Computed values

According to TM, MoPt2 (Immm, #71) (pressure: 12 GPa) has a density of states within about 0.2 eV of the Fermi level of 0.576 states/eV per atom and a mean Fermi velocity of 5.628 10⁵ m/s.
According to r2SCAN, CeLi2Zn3 (P6/mmm) has a density of states within about 0.2 eV of the Fermi level of 1.848 states/eV per atom, a spin polarisation near the Fermi level of 68.36 % and a largest spin moment on one atom of 0.793 μB.
At the PBEsol level, Mn3Fe3PtCo (P4mm, #99) (+0.75% equibiaxial strain in (001)) (remark: doubtful) shows a density of states within about 0.2 eV of the Fermi level of 1.196 states/eV per atom, a spin polarisation near the Fermi level of 4.06 %, a largest spin moment on one atom of 1.926 μB, an energy relative to the unstrained cell of 1.218 meV/atom and a mean in-plane stress, positive in tension of 2.492 GPa.
At the PBEsol level, TaCu (P4/nmm, #129) shows a density of states within about 0.2 eV of the Fermi level of 0.757 states/eV per atom, a mean Fermi velocity of 4.583 10⁵ m/s, a shear modulus (Hill average) of 43.77 GPa, a Young's modulus (Hill average) of 121.9 GPa, a Poisson's ratio (Hill average) of 0.393 and a longitudinal speed of sound in a polycrystal of 4.226 km/s.